First-principles data

Formula & System & Method & Remark & Result \\
\hline
Si(100)-(2×1), with one H on each dimer atom, carrying the product of Mo(MeCp)(CO)2(NO) → Mo(MeCp)(CO)(NO)* + CO & H2 adsorbed, 10 Pa gas pressure, 1.18 nm² cell & transition-state theory on ωB97M-V//r²SCAN+rVV10 & not checked against measurements & log10 of the equilibrium fractional coverage by the intact molecule at 250 °C, ignoring reactions -6.8 \\
bare tungsten(110) & Hf(NO3)4 adsorbed on a full inhibitor layer of butanethiol (bound by BuSH → C4H9S* + ½ H2; 6.1 per nm²), 10 Pa gas pressure, 1.48 nm² cell & transition-state theory on optB88-vdW//r²SCAN+rVV10 & not checked against measurements; the adsorbed precursor is ionized, so this holds only at about one per cell; with estimated vibrations & log10 of the equilibrium fractional coverage by the intact molecule at 250 °C, ignoring reactions -4.6 \\
bare TiN(100) & Mo(CO)6 adsorbed on a full inhibitor layer of bis(dimethylamino)dimethylsilane (bound by SiMe2(NMe2)2 → SiC4H12N* + C2H6N*; 1.1 per nm²), 1.78 nm² cell, gas at 10 Pa & transition-state theory on optB88-vdW//r²SCAN+rVV10 & not checked against measurements; with estimated vibrations & log10 of the equilibrium fractional coverage by the intact molecule at 250 °C, ignoring reactions -8.6 \\
alpha-cristobalite SiO$_{2}$(101) with 4.9 surface hydroxyls per nm² present as single silanols & MoCl5 adsorbed on a full inhibitor layer of (dimethylamino)trimethylsilane (bound by SiMe3(NMe2) + H* → SiC3H9* + C2H7N; 2.5 per nm²), 10 Pa gas pressure, 1.63 nm² cell & transition-state theory on optB88-vdW//r²SCAN+rVV10 & not checked against measurements; with estimated vibrations & log10 of the equilibrium fractional coverage by the intact molecule at 400 °C, ignoring reactions -8.9 \\
bare platinum(111) & MoCl5 adsorbed on a full inhibitor layer of pyridine (bound by pyridine → C5H4N* + ½ H2; 4.2 per nm²), less one molecule per cell,, 10 Pa gas pressure, 1.67 nm² cell & transition-state theory on rev-vdW-DF2//r²SCAN+rVV10 & not checked against measurements; the inhibitors move aside, over an unknown barrier; with estimated vibrations & log10 of the equilibrium fractional coverage by the intact molecule at 400 °C, ignoring reactions -2.7 \\
bare ruthenium(0001) & bis(ethylcyclopentadienyl)ruthenium adsorbed on a full inhibitor layer of FC6H4NH2 (bound by FC6H4NH2 → C6H5NF* + ½ H2; 2.5 per nm²), 10 Pa gas pressure, 1.57 nm² cell & transition-state theory on optB88-vdW//r²SCAN+rVV10 & not checked against measurements; with estimated vibrations & log10 of the equilibrium fractional coverage by the intact molecule at 250 °C, ignoring reactions -5.5 \\
bare molybdenum(110) & diethylzinc adsorbed on a full inhibitor layer of butanethiol (bound by BuSH → C4H9S* + ½ H2; 5.9 per nm²), less one molecule per cell,, 10 Pa gas pressure, 1.54 nm² cell & transition-state theory on rev-vdW-DF2//r²SCAN+rVV10 & not checked against measurements; with estimated vibrations & log10 of the equilibrium fractional coverage by the intact molecule at 250 °C, ignoring reactions -10.4 \\
amorphous HfO2 with 6.7 F per nm² & tricarbonyl(trimethylenemethane)ruthenium adsorbed on a full inhibitor layer of butanethiol (bound by BuSH + F* → C4H9S* + HF; 4.2 per nm²), less one molecule per cell,, 1.19 nm² cell, gas at 10 Pa & transition-state theory on optB88-vdW//r²SCAN+rVV10 & not checked against measurements; one patch of a glass that a learned potential made; the slab has a lower form; with estimated vibrations & log10 of the equilibrium fractional coverage by the intact molecule at 250 °C, ignoring reactions -5.4 \\